DFT results

1. Mg₂Zn₂SiGeO₈ (Imm2): rigid-ion Morse (force field) bulk modulus 180 GPa